Calculated properties

At the r²SCAN level, CsTiI3 (P63/mmc) (-1% biaxial strain in the (10-10) plane) shows a net spin moment of 0.4 μ_B/atom.

According to r²SCAN, BaLaMn$_2$S$_5$ (P4/mmm) (-0.75% biaxial strain in the (001) plane) has a net spin moment of 1.0 μ_B/atom.

At the r²SCAN level, nickel monoxide (P3m1) shows a net spin moment of 1.0 μ_B/atom.

At the r²SCAN+D3(BJ) level, TiMoZrS$_3$Se$_3$ (R3) shows a net spin moment of 0.2 μ_B/atom.

According to HSE, TaW3Co8 (P-4m2) has a net spin moment of 1.5 μ_B/atom.

At the r²SCAN level, RbV$_2$S$_2$O (P4/mmm) (on the lattice of CsV2S2O) shows a net spin moment of 0.0 μ_B/atom.

According to SCAN, tetragonal Fe1 In1 Mn2 N1 (P4/mmm) (remark: doubtful: it relaxed to a cell whose proportions differ from the given one's by over 8%) has a net spin moment of 1.8 μ_B/atom.

At the GGA-PBEsol level, Ag$_2$CoSiTe$_4$ (I-42m) (+2.4% biaxial strain in the (001) plane, other dimensions held) shows a net spin moment of 0.3 μ_B/atom.

At the r²SCAN level, Mn$_2$Ru$_5$RhGa$_4$ (Cm) (+1% biaxial strain in the (010) plane) (remark: not the ground state) shows a net spin moment of 0.5 μ_B/atom.

According to GGA-PBEsol, TaRuCoGa (P-42m) has a net spin moment of 0.2 μ_B/atom.

At the AK13 level, Ba$_2$UCuO$_6$ (I4/m) shows a net spin moment of 0.1 μ_B/atom.

According to HSE, Na$_2$AlNiO$_4$ (P2/m) (at 4 GPa) (remark: not the ground state) has a net spin moment of 0.0 μ_B/atom.

According to r²SCAN, americium phosphide (R-3m) (remark: not the ground state) has a net spin moment of 0.0 μ_B/atom.

At the r²SCAN level, manganese monoxide (R3m) (remark: not the ground state) shows a net spin moment of 2.5 μ_B/atom.

At the rev-vdW-DF2 level, TiMnTe$_4$ (P-3m1) (+3% biaxial strain in the (0001) plane) shows a net spin moment of 0.5 μ_B/atom.

At the LDA level, FePt$_2$Ni (P4/mmm) (+1.5% biaxial strain in the (001) plane, other dimensions held) shows a net spin moment of 1.2 μ_B/atom.

According to GGA-PBEsol, Fe5Ga2Sn (I4/mmm) has a net spin moment of 1.1 μ_B/atom.

At the HISS level, tetragonal erbium orthophosphate shows a net spin moment of 0.5 μ_B/atom.

At the r²SCAN level, Pu$_2$Co (P-62m) (+2.4% biaxial strain in the (0001) plane) (remark: doubtful: it relaxed to a cell whose proportions differ from the given one's by over 8%) shows a net spin moment of 3.6 μ_B/atom.

According to HSE, PbMoF6 (R-3) has a net spin moment of 0.2 μ_B/atom.

According to GGA-PBEsol, LaMn$_2$SiGeC (P4mm) has a net spin moment of 0.1 μ_B/atom.

At the r²SCAN level, Hf2Zr2CrN5 (Immm) (spins alternating (110) planes) (remark: doubtful: this method may have relaxed the cell to another structure than the given one) shows a net spin moment of 0.0 μ_B/atom.

According to r²SCAN, HfFe$_4$Ag (F-43m) has a net spin moment of 1.5 μ_B/atom.

According to r²SCAN, Sc$_2$CrAuC (Cmmm) (spins parallel) has a net spin moment of 0.5 μ_B/atom.